DFT results

The point defect H_i in Pr2Ni5B4 [C2/m] was studied in r2SCAN (remark: 4f moments left out), where its binding energy of one added H atom equals 0.15 eV, its volume that one added H atom takes up equals 3.6 Å³ and its change of the cell's net moment with one H atom added equals 0.00 μB. Within r2SCAN, Sc6Os7Al16 [Fm-3m] is found to have a shear modulus of 86 GPa and a Young's modulus of 217 GPa.